DFT results

Q: What does vdW-DF3-opt2 give for a (110)-oriented BiBrCaS2 surface (space group C2/m) (7.7 Å film)?
A: The calculated minimum direct band gap is 2.176 eV.

Task: estimate the DFT-r2SCAN result for a Bi_Mg center in AlB2-type B2Mg (6.25% Bi).
Answer: mean density of states in a window of roughly ±0.4 eV centred on E_F 0.202 states/eV per atom

Q: What does mBEEF give for a He_i^0 center in Ag3SbSe3 (space group R-3) (28-atom cell, from the pure elements) (remark: doubtful: it includes the strain energy of another functional's geometry)?
A: The formation energy E_f is 0.3 eV.

Task: estimate the DFT-HSE06 result for CoFeSi (space group Pnma) (remark: doubtful: it includes the strain energy of another functional's geometry).
Answer: heat of formation -0.2 eV atom⁻¹

Q: What does PET-OMat-S+D3(BJ) (machine-learned potential) give for a Sn_In center (site 1 of 7) in a sheet of GaIn7S3Se5 (1 in 14)?
A: The substitution energy E_sub is 0.6 eV.

Task: estimate the DFT-r2SCAN result for Si substituting for O (4-fold site) in PbO2 (space group Pnma) (1 in 16).
Answer: substitution energy E_sub -4.3 eV

Q: What does HSE03 give for a V_Mg^0 center (next to 2 Ga and 10 Mg) in CrGaMg14 (space group P-6m2) (32-atom cell)?
A: The mean density of states in a window of roughly ±0.4 eV centred on E_F is 0.355 states/eV per atom, the spin polarization P close to the Fermi level is -5.58 % and the max. atomic spin moment m_s is 4.334 Bohr magnetons.

Task: estimate the LAK result for a Ca_i^0 center in CaFeO6Te (space group P312) (27-atom cell).
Answer: total spin magnetic moment of the cell 14 Bohr magnetons and max. atomic spin moment m_s 3.982 Bohr magnetons

Q: What does DFT-PBEsol give for an As_Ge center in Au6GeMg (space group P4/mmm) (1 in 4)?
A: The substitution energy E_sub is 0.1 eV.

Q: What does DFT-PBEsol give for a (0001)-oriented GaRh2Sc4 surface (space group R-3m) (7.3 Å film)?
A: The mean density of states in a window of roughly ±0.2 eV centred on E_F is 0.570 states/eV per atom.

Task: estimate the DFT-PBEsol result for Cl6CsInV (space group P312) (remark: not the ground state).
Answer: calculated maximum bandgap in the neighbourhood of the Fermi energy 0.427 eV and calculated occupied-unoccupied gap 0.427 eV

Task: estimate the DFT-HSE06 result for a Br_O center (site 3 of 3) in Ba2F4O3W (space group Cc) (1 in 12).
Answer: calculated maximum bandgap in the neighbourhood of the Fermi energy 3.538 eV, calculated occupied-unoccupied gap 1.572 eV, total spin magnetic moment of the cell 1 Bohr magnetons and max. atomic spin moment m_s 0.382 Bohr magnetons

Task: estimate the DFT-HSE06 result for a Pb_Sb center in NiPdSb (space group F-43m) (1 in 8) (remark: doubtful: it includes the strain energy of another functional's geometry).
Answer: substitution energy E_sub 0.8 eV

Task: estimate the DFT-PBEsol result for TaCo2Ni (space group I-4m2).
Answer: softest optical mode frequency at q = 0 (negative if unstable) 183.0 1/cm

Task: estimate the RPA@r2SCAN result for ordered BaAs1.5P1.5 (space group Cm).
Answer: heat of formation -0.7 eV atom⁻¹

Q: What does DFT-r2SCAN give for an Y_In^0 center (site 2 of 2) in Br6CsIn2Y (space group R3) (30-atom cell)?
A: The mean outward NN displacement Δr around the defect is -0.348 angstrom and the greatest distance moved by any host atom is 0.730 angstrom.

Task: estimate the DFT-r2SCAN result for AgMg3Sr4 (space group P4/mmm).
Answer: cell volume per atom 35 Å^3/atom

Q: What does DFT-PBEsol give for AsKLiRb (space group P21/m)?
A: The lattice constant a is 6.340 angstrom, the unit-cell edge length b is 6.004 angstrom, the unit-cell parameter c is 6.751 angstrom, the D_calc is 2.743 g/cm³, the ⟨d_NN⟩ is 2.957 angstrom and the lattice angle β of the conventional cell is 103.5 deg.

Task: estimate the r2SCAN+rVV10 result for a (001)-oriented layered perovskite F4K2Ni surface (6.5 Å film) (remark: not the ground state).
Answer: surface energy per unit area 0.3 J m⁻²

Task: estimate the r2SCAN+D3(BJ)-ATM result for MgScY2 (space group P4mm).
Answer: mean density of states in a window of roughly ±0.2 eV centred on E_F 1.349 states/eV per atom and mean Fermi speed 2.064 10⁵ m/s

Q: What does DFT-r2SCAN give for a Fe_Re center (11-fold site) in P4Re3 (space group P-1) (1 in 15)?
A: The mean density of states in a window of roughly ±0.4 eV centred on E_F is 0.399 states/eV per atom.

Q: What does DFT-HSE06 give for tetragonal scheelite BiO4V (space group I41/a)?
A: The calculated maximum bandgap in the neighbourhood of the Fermi energy is 3.414 eV and the calculated occupied-unoccupied gap is 3.414 eV.

Task: estimate the DFT-PBEsol result for an Au_Sc center in CrB-type ScSi (1 in 14).
Answer: substitution energy E_sub 2.3 eV

Task: estimate the DFT-r2SCAN result for a neutral Ag vacancy in La5Ag2Zn (space group I4/mcm) (32-atom cell).
Answer: mean density of states in a window of roughly ±0.4 eV centred on E_F 1.153 states/eV per atom

Task: estimate the DFT-r2SCAN result for the (11-20) surface of CaY2Te3 (space group P-3m1) (4.4 Å film).
Answer: electron affinity χ 2.9 eV

Task: estimate the DFT-PBEsol result for a Ta_Hf center in Al4HfNi2Zn (space group I4/mmm) (1 in 4).
Answer: mean density of states in a window of roughly ±0.4 eV centred on E_F 0.363 states/eV per atom

Task: estimate the HISS result for Cr7Nb6 (space group R-3m).
Answer: calculated E_g 0.0 eV

Q: What does HSE12s give for a (100)-oriented FePt4 surface (space group I4/m) (9.2 Å film)?
A: The calculated E_g is 0.0 eV.

Task: estimate the DFT-PBEsol result for BIn3NP3 (space group Cm) (remark: doubtful: the gap is so narrow that the bands may be inverted).
Answer: electron effective mass 0.15 mₑ

Q: What does DFT-PBEsol give for the (100) surface of BaCuAlSi2 (space group I-4m2) (6.5 Å film) (remark: doubtful: the average over energy may be far from the value at the Fermi level itself, and can even change the other way)?
A: The mean density of states in a window of roughly ±0.2 eV centred on E_F is 0.421 states/eV per atom.

Q: What does BEEF-vdW give for a (010)-oriented NbO4Rh surface (space group P2/c) (11.4 Å film)?
A: The VBM depth below vacuum is 6.8 eV.

Q: What does MACE-MPA-0 (machine-learned potential) give for BaBiCu (space group I41md) (remark: without LO-TO splitting)?
A: The highest-frequency Γ mode without LO–TO splitting is 124 1/cm.